crystal  space group  theory  modulus of the mercury nuclear quadrupole coupling e²Qq/h [MHz]  highest ν_NQR(Hg) [MHz]  zz component of the Os electric-field-gradient tensor in its principal axis system [×10²¹ V/m²]  quadrupole asymmetry parameter for osmium  modulus of the osmium nuclear quadrupole coupling e²Qq/h [MHz]  highest ν_NQR(Os) [MHz]
Hg₂Na₂O₆Os  C2/m, monoclinic  r2SCAN meta-GGA  674  337  -26.0  0.20  541  272